Task: estimate the LAK ΔSCF on r2SCAN geometries result for the metal atom (of those within 4 Å) whose 1s level changes most at interstitial H (charge +1) in amorphous phase of In-Ga-Zn-O with 2:2:1 cation stoichiometry (remark: not checked against measurements; a learned potential made the glass; some sites include a lasting rearrangement of the glass).
Answer: 1σ scatter in ΔEB(Zn 2p) over 11 sites where the atom is Zn 0.33 eV

Task: estimate the HSE06 ΔSCF on r2SCAN geometries result for the metal atom (of those within 4 Å) whose 1s level changes most at an O vacancy (charge +2) in amorphous phase of In-Ga-Zn-O with 3:1:1 cation stoichiometry (remark: not checked against measurements; a learned potential made the glass; some sites include a lasting rearrangement of the glass).
Answer: 1σ scatter in ΔEB(Zn 2p) over 8 sites where the atom is Zn 0.29 eV

Q: What does HSE06 ΔSCF on r2SCAN geometries give for the nearest metal to an H on metal at interstitial H (charge -1) in amorphous phase of In-Ga-Zn-O with 2:3:1 cation stoichiometry (remark: not checked against measurements; a learned potential made the glass; some sites include a lasting rearrangement of the glass; most sites probably have a lower form)?
A: The 1σ scatter in ΔEB(Zn 2p) over 6 sites where the atom is Zn is 0.39 eV.

Task: estimate the LAK ΔSCF on r2SCAN geometries result for a metal with a share of the trapped electrons at interstitial H (charge -1; with two electrons trapped on metals) in amorphous InGaZnO4 of low density (4.75 g/cm³) (remark: not checked against measurements; a learned potential made the glass; some sites may ionize in a larger cell; some sites aren't minima in HSE06; some sites include a lasting rearrangement of the glass; most sites are probably less stable than at charge +1).
Answer: 1σ scatter in ΔEB(Zn 2p) over 8 sites where the atom is Zn 0.22 eV